DFT results

Q: What does r2SCAN+rVV10 give for an O atom (in C2H4O2; bonded to H and C) of reacted acetic acid (inserted into a surface Si-Si bond) on bare Si(111), with adatoms and rest atoms (2×2) (coverage 0.65 per nm²) (remark: the real surface's full reconstruction is left out; other products may be lower)?
A: The oxygen–hydrogen bond length is 0.98 Å, the oxygen–carbon bond length is 1.38 Å and the vertical position with respect to the top non-H surface atom prior to adsorption is 1.4 Å.

Task: estimate the r2SCAN+rVV10 result for an O atom (in CrHO3; bonded to H and Cr; accepting an H bond from O, donating an H bond to O) of the adsorbed product of the step O-CrO2Cl* + H2O → O-CrO2(OH)* + HCl (earlier: CrO2Cl2 binds at O-H and loses Cl as HCl) on α-cristobalite SiO₂ (101) with silanol number αOH = 4.9 nm⁻² (single silanols) (0.61 nm⁻² coverage) (remark: the product may have lower forms).
Answer: oxygen–hydrogen bond length 0.99 Å, oxygen–chromium bond length 1.75 Å, H···A contact length of the accepted hydrogen bond (D = O) 1.76 Å, H···acceptor distance of the hydrogen bond donated to O 1.69 Å and vertical position with respect to the top non-H surface atom prior to adsorption 1.3 Å

Q: What does r2SCAN+rVV10 give for a surface O atom (bonded to H and Hf, and to Hf of the adsorbate; 0.2 Å above the adsorbate-free surface's top heavy atom) beside intact adsorbed Hf(OtBu)4 on HfO₂(-111) (monoclinic, hydroxylated, 2.3 terminal OH nm⁻² + 2.3 bridging OH nm⁻²) (0.57 nm⁻² coverage)?
A: The oxygen–hydrogen bond length is 0.96 Å, the oxygen–hafnium bond length is 2.10 Å and the O–Hf bond length to the adsorbate is 2.30 Å.

Task: estimate the r2SCAN+rVV10 result for a surface O atom (bonded to H, and to Hf of the adsorbate; accepting an H bond from O, donating an H bond to O; 1.5 Å below the adsorbate-free surface's top heavy atom) beside the adsorbed product of the step O-H* + O-Hf(NMe2)3* → (O)2Hf(NMe2)2* + HNMe2 (earlier: Hf(NMe2)4 binds at O-H and loses NMe2 as HNMe2) on amorphous InGaZnO₄ surface at a coverage of 6.9 OH per nm² (0.86 nm⁻² coverage) (remark: one small patch, and a learned potential made the glass; the surface is metastable, as it has a lower form; the product may have lower forms).
Answer: oxygen–hydrogen bond length 0.97 Å, O–Hf bond length to the adsorbate 2.01 Å, H···acceptor distance of the hydrogen bond donated to O 1.88 Å and H···A contact length of the accepted hydrogen bond (D = O) 1.94 Å

Task: estimate the r2SCAN+rVV10 result for a surface O atom (bonded to H and 2 La, and to Al of the adsorbate; 0.2 Å above the adsorbate-free surface's top heavy atom) beside the adsorbed product of the step O-AlMeCl* + H2O → O-AlCl(OH)* + CH4 (earlier: AlMe2Cl monomer binds at O-H and loses Me as CH4) on hydroxylated h-La₂O₃(0001) with 10.0 OH nm⁻² (0.83 nm⁻² coverage) (remark: one of several forms of this termination; the surface is metastable, as it has a lower form; the product may have lower forms).
Answer: oxygen–hydrogen bond length 0.96 Å, minimum bond distance r_min(O–La) 2.61 Å, maximum bond distance r_max(O–La) 2.75 Å and O–Al bond length to the adsorbate 1.80 Å

Q: What does r2SCAN+rVV10 give for an O atom (bonded to H and C, and to 2 Ta of the surface) of intact adsorbed iPrOH on pristine tantalum (110) substrate (0.81 nm⁻² coverage) (remark: at best metastable, as a reacted form is lower)?
A: The oxygen–hydrogen bond length is 0.98 Å, the oxygen–carbon bond length is 1.51 Å, the closest O–Ta contact distance to the surface is 2.36 Å, the longest O–Ta bond length to the surface is 2.39 Å and the vertical position with respect to the top non-H surface atom prior to adsorption is 1.9 Å.

Q: What does r2SCAN+rVV10 give for a surface O atom (bonded to H, and to Si of the adsorbate; donating an H bond to O; 0.2 Å above the adsorbate-free surface's top heavy atom) beside reacted SiHCl3 (split into Cl3HOSi (with OH from the slab, with no bond to the surface) and H (on Ge)) on Ge(100)-2×1 surface saturated with H–Ge–Ge–OH dimers, all oriented the same way within a row (0.78 nm⁻² coverage) (remark: other products may be lower)?
A: The oxygen–hydrogen bond length is 1.00 Å, the O–Si bond length to the adsorbate is 1.60 Å and the H···acceptor distance of the hydrogen bond donated to O is 1.62 Å.